Calculated properties

Within r2SCAN, Ni3Pb2S2 (R-3m) is found to have a ΔHf of -0.4 eV per atom.
Within r2SCAN, a configurationally random alloy of Sr4Hf1.857Ti1.143O10 (I4/mmm) is found to have a ΔHf of -3.5 eV per atom.
Within r2SCAN+rVV10, a configurationally random alloy of BiAsTe3 (R-3m) is found to have a ΔHf of -0.1 eV per atom.
BaMn3O6 (C2/m) was studied in r2SCAN, where its ΔHf equals -2.3 eV per atom.
Within r2SCAN, a random alloy of Nb3Te0.5Sb0.5 (Pm-3n) is found to have a ΔHf of -0.3 eV per atom.
Within r2SCAN+rVV10, Zn4Te3Se (P-43m) is found to have a ΔHf of -0.6 eV per atom.
Within r2SCAN+rVV10, Hg2SeS (P3m1) is found to have a ΔHf of -0.2 eV per atom.
Within r2SCAN, a random alloy of Si2.833Te0.167N4 (P63/m) is found to have a ΔHf of -1.1 eV per atom.
Within r2SCAN+rVV10, Fr2KI3 (P-3m1) is found to have a ΔHf of -1.7 eV per atom.
Within r2SCAN+U, AlVF6 (R-3) is found to have a ΔHf of -3.5 eV per atom.
Within r2SCAN, a random alloy of Nb2.25V0.75B4 (Immm) is found to have a ΔHf of -0.8 eV per atom.
Within r2SCAN+rVV10, a configurationally random alloy of GaSb1−xAsx (x = 0.511) (F-43m) is found to have a ΔHf of -0.3 eV per atom.
Within r2SCAN, Bi4O3(BO3)2 (P21/c) is found to have a ΔHf of -1.8 eV per atom.
A configurationally random alloy of As2S2.688Se0.312 (P21/c) was studied in r2SCAN+rVV10, where its ΔHf equals -0.2 eV per atom.
Within r2SCAN+rVV10, BaSrIrCu (R3m) is found to have a ΔHf of -0.2 eV per atom.
BaCrS2 (P4/nmm) was studied in r2SCAN, where its ΔHf equals -1.7 eV per atom.
Within r2SCAN, a configurationally random alloy of SrNbxTi1−xO3 (x = 0.5) (Pm-3m) is found to have a ΔHf of -3.3 eV per atom.
Within r2SCAN+U, inverse spinel nickel gallate (Imma) is found to have a ΔHf of -1.9 eV per atom.
Within r2SCAN, a random alloy of In0.625Rh0.375N (P63mc) (remark: The cell didn't keep the structure that is given, since its atoms lie 0.29 Å (rms) from their sites, so its values are those of a distorted form) is found to have a ΔHf of 0.3 eV per atom.
Within r2SCAN, a configurationally random alloy of Ba2V0.5As1.5O7 (P-1) is found to have a ΔHf of -2.5 eV per atom.
A configurationally random alloy of (YxIn1−x)2O3 (x = 0.75) (Ia-3) was studied in r2SCAN, where its ΔHf equals -3.3 eV per atom.
Within r2SCAN, a configurationally random alloy of PtxPd1−xS (x = 0.75) (P42/m) is found to have a ΔHf of -0.5 eV per atom.
Within r2SCAN, Ti2AlN (R3m) is found to have a ΔHf of -1.3 eV per atom.
A configurationally random alloy of SrBaTi6O13 (C2/m) was studied in r2SCAN+U, where its ΔHf equals -3.3 eV per atom.